First-principles data

Compound; Space group; System; Functional; Remark; Result
the aqueous oxidation of the Si-P bond of SiH2(OH)-PH2 (a cluster model of phosphorus-doped silicon) by H2O2 with HF; -; 3 further explicit waters, etchant at 1 mol/L, its parts already together, multistep oxidation; DLPNO-CCSD(T)/CBS//B3LYP-D4 plus ωB97M-V/SMD solvation; this method missed its lab check; "largest free energy barrier at 25 °C measured from the reactants or any preceding minimum 85.4 kJ mol⁻¹; log10 of the reaction rate per bond in 1/s from the Eyring equation at 25 °C with the preassociated etchant complex at 1 M -2.2"
extra Co atom in organosilicate glass (SiCOH) whose bridges are one-quarter CH2; -; charge +1, mean over cells' lowest sites; r2SCAN; the glass is a bond-switching model; "QTAIM charge of Co 0.80 e; total magnetic moment 2 μB"
amorphous indium gallium zinc oxide with an atomic ratio of In:Ga:Zn = 1:3:6; -; "O atom (neighbours Ga at 1.86 Å (which has 5 O), Zn at 1.87 Å (4 O), Zn at 1.91 Å (4 O); 2.98 Å from the defect) at an O vacancy (charge +2; the missing O was bonded to 1 Ga and 3 Zn; nearest metals Zn at 1.7 Å, Ga at 2.3 Å, Ga at 2.6 Å, Zn at 2.8 Å and Zn at 2.8 Å)"; LAK ΔSCF on r2SCAN geometries; "not checked against measurements; a learned potential made the glass; includes a lasting rearrangement of the glass; without the cell's charged background, about 0.2 eV higher per unit of positive charge"; core-electron binding energy shift ΔCEBE of O 1s from the O mean in the defect-free film -0.42 eV
Ru(dmbd)(CO)3 adsorbed on Ru(0001) precovered with 7.5 CO per nm²; -; 1.59 nm² cell, dmbd: 2,3-dimethylbutadiene; rev-vdW-DF2; "this method missed its lab check on clean surfaces; a ligand is bound by another atom than usual; an adsorbed state may be short-lived"; adsorption energy relative to that on the clean surface (positive = destabilized) 0.45 eV
amorphous indium gallium zinc oxide with an atomic ratio of In:Ga:Zn = 1:2:1; -; "O atom (bonded to 3 Ga; 2.76 Å from the defect) at interstitial H (charge -1; as a hydroxyl; nearest metals Ga at 2.4 Å, Ga at 2.4 Å, In at 2.8 Å, Ga at 2.9 Å and Ga at 3.0 Å)"; HSE06 on r2SCAN geometries; "such values missed their lab check; a learned potential made the glass; it may ionize in a larger cell; metals trap two of the electrons, and in HSE06 such forms are almost never as stable as charge +1; includes a lasting rearrangement of the glass; the sign means little, as η is near 1"; C_Q(¹⁷O) 5.66 MHz
aqueous-phase scission of the tungsten–oxygen bond in WO2(OH)-OWO2OH (a molecular model for WO3) by H2O2 (whose oxygen–oxygen bond stays intact); -; 3 further explicit waters, etchant at 1 mol/L, an alternative to the lowest path found, a path on which the metal first binds the new group; LC-ωPBE-D3(BJ)/SMD//B3LYP-D4; "this method missed its lab check; the metal has fewer neighbors than in many solids, so may react far more easily than its film; the metal may hold too few waters; ωB97M-V's barriers on metals are below measured ones; forms with a further bridge, which can be much lower, were left out"; largest free energy barrier at 25 °C measured from the reactants or any preceding minimum 65.3 kJ mol⁻¹
interstitial H atom beneath the Cu(110) surface; -; 1.8 H atoms/nm², most stable site 2.15 to 4.3 Å deep; BEEF-vdW on rescaled rev-vdW-DF2 geometries; -; hydrogen absorption energy E_abs referenced to gas-phase 1/2 H2 (negative values are exothermic) 0.69 eV
beta-Ga2O3; C2/m; Zr–Li defect pair (Zr(Ga)–Li(Ga)), charge -1, on the Ga site with 6 O at 1.94 to 2.07 Å; r2SCAN; such values missed their lab check, which had only other elements; "initial-state Ga 2p BE shift vs. pristine bulk (one atom, 2.8 Å from defect center) -0.44 eV; initial-state Ga 2p BE shift vs. pristine bulk (one atom, 4.0 Å from defect center) -0.59 eV; initial-state Ga 2p BE shift vs. pristine bulk (one atom, 4.1 Å from defect center) -0.58 eV; initial-state Ga 2p BE shift vs. pristine bulk (one atom, 4.4 Å from defect center) -0.71 eV"
rocksalt MgO; -; Ti–B defect pair (Ti(Mg)–B(Mg)), charge +1, spin 1, about C1 symmetry, nucleus: Ti with 6 O at 2.08 to 2.25 Å, part of the defect and with the most spin; r2SCAN on HSE06 geometries; "transition-metal guests' couplings missed their lab check; the orbital term is left out, and may be large; in a test radical the isotropic part was over 25% off the all-electron value"; axial component of the ⁴⁷Ti hyperfine tensor, (A∥ − a_iso)/2 -7.11 MHz
reaction of Nb(CH3)3Cl2 with HI to form Nb(CH3)3ClI and HCl in the gas phase; -; -; transition-state theory with Eckart tunneling on r2SCAN-D4//ωB97X-D3(BJ); the same calculation in ωB97M-V missed its lab check on rates; "log10 rate constant (cm3 molecule-1 s-1, 100 °C, high-P limit) -20.9; log10 rate constant (cm3 molecule-1 s-1, 200 °C, high-P limit) -19.3; log10 rate constant (cm3 molecule-1 s-1, 300 °C, high-P limit) -18.3; log10 rate constant (cm3 molecule-1 s-1, 400 °C, high-P limit) -17.5"
SiO2/4H-SiC (polar faces); -; "C atom (bonded to 1 N at 1.47 Å and 3 Si at 1.87 to 1.90 Å; bonded to the added N; 0.7 Å into the 4H-SiC from the interface at the C face (000-1) of 4H-SiC) at a C dangling bond (backed by three Si) with added NH2 (charge 0; 0.6 Å into the amorphous SiO2 from the interface at the C face (000-1) of 4H-SiC) in a stack"; r2SCAN ΔSCF on HSE06 geometries; "atoms' shifts narrowly missed their lab check; one small model of the interface"; C 1s binding energy shift with respect to the same atom without the defect 0.67 eV
magnesium and silicon co-doped zinc blende Al0.75Sc0.25N, 8.33 at.% Mg and 8.33 at.% Si on the cation sublattice; -; stress-free, one quasi-random Al28Sc12Si4Mg4N48 cell; r2SCAN+rVV10; -; "effective coordination number of Al 3.9; mean Al bond length 1.906 Å; effective coordination number of Sc 3.9; mean Sc bond length 2.058 Å; effective coordination number of Mg 4.0; mean Mg bond length 2.054 Å"
gaseous ScEt2(OH); -; name: diethyl(hydroxo)scandium; G0W0@ωB97X-D3(BJ)//ωB97X-D3(BJ); not checked against measurements; "vertical ionization energy from occupied level 7 (counted from the HOMO, degenerate levels as one) 15.1 eV; vertical ionization energy from occupied level 8 (counted from the HOMO, degenerate levels as one) 15.4 eV; vertical ionization energy from occupied level 9 (counted from the HOMO, degenerate levels as one) 15.8 eV; vertical ionization energy from occupied level 10 (counted from the HOMO, degenerate levels as one) 19.6 eV; vertical ionization energy from occupied level 11 (counted from the HOMO, degenerate levels as one) 23.9 eV; vertical ionization energy from occupied level 12 (counted from the HOMO, degenerate levels as one) 29.1 eV"
hydroxylated (101) face of α-cristobalite SiO2 with 4.9 OH nm⁻² present as single silanols; -; "band of the twist of CH2 bonded to C and O (the lower in wavenumber of 2 such; one mode per cell) at the reacting site after the step O-HfCl3* + glycol → O-HfCl2(OCH2CH2OH)* + HCl (earlier: HfCl4 binds at O-H and loses Cl as HCl), 1.6 nm² cell"; PBEsol; "not checked against measurements; another conformer than in r2SCAN+rVV10; the product may have lower forms; rough, from few k-points"; IIR per cell (in-plane, x + y) 5.4 km/mol
zinc-blende GaP; F-43m; Re on Ga's site, charge 0, atom: P with 1 Re at 2.29 Å and 3 Ga at 2.38 to 2.39 Å, 2.3 Å from the defect; HSE06 ΔSCF on r2SCAN geometries; "such values missed their lab check, which had only other elements; one k-point can split like atoms by about 0.3 eV"; change in phosphorus 2p binding energy from its perfect-crystal value 0.07 eV
anatase TiO2 with 1 Sc for Ti and 1 P for Ti in 16 formula units; -; lowest arrangement found, stress-free, space group P1, the ideal anatase cell's axes a ≤ b, single domain at 0 K and fixed strain; LDA; "the same calculation in r2SCAN+rVV10 missed its lab check; the cell is polar, so this may be a frozen ferroelectric's response"; "effective dielectric constant along the b axis over a ±1 MV/cm field range 52.2; polarisation response to a 1 MV/cm field along b, in the less polarisable sense 4.51 μC cm⁻²; energy-storage density W at E = 1 MV/cm (E ∥ b, stiffer polarity) 2.22 J/cm³; induced polarisation along the b axis at 1 MV/cm (softer polarity) 4.56 μC cm⁻²; dielectric energy density at 1 MV/cm applied in the more easily polarised sense of the b axis 2.24 J/cm³"